According to r²SCAN on HSE06 geometries, a vacancy of O next to a vacancy of Zn in wurtzite ZnO (P63mc) (charge +2, spin 1, about Cs symmetry, nucleus: Zn with 4 O at 1.94 to 2.01 Å, 2.01 Å from the atom with the most spin, mean of 2 alike, the lower in isotropic coupling's size of 2 such) (remark: the isotropic part lacks core polarization) has an isotropic hyperfine coupling constant of ⁶⁷Zn of -10.2 MHz and a b(⁶⁷Zn) (hyperfine convention A∥ = a + 2b) of -1.11 MHz.
According to DD-PBE0 on HSE06 geometries, a Zn–Zn defect pair (ZnGa–ZnGa) in monoclinic InGaZnO4 (P2/m) (Ga and Zn ordered in rows, charge +1, spin 3/2, about Cs symmetry, nucleus: Zn with 4 O at 1.95 to 2.00 Å, part of the defect, 2.52 Å from the atom with the most spin) (remark: the isotropic part lacks core polarization) has an isotropic hyperfine coupling constant of ⁶⁷Zn of -7.73 MHz and a b(⁶⁷Zn) (hyperfine convention A∥ = a + 2b) of 0.64 MHz.
According to DD-PBE0 on HSE06 geometries, Zn on Si's site next to interstitial Cu in diamond cubic Si (Fd-3m) (charge +1, spin 1, about C3v symmetry, nucleus: Zn with 4 Si at 2.27 to 2.56 Å and 1 Cu at 2.34 Å, part of the defect, 2.55 Å from the atom with the most spin) (remark: the ground state is unsure; probably depends on the cell's size; rough, as it's sensitive to the k-mesh; the isotropic part lacks core polarization) has an isotropic hyperfine coupling constant of ⁶⁷Zn of -5.05 MHz and a b(⁶⁷Zn) (hyperfine convention A∥ = a + 2b) of -2.99 MHz.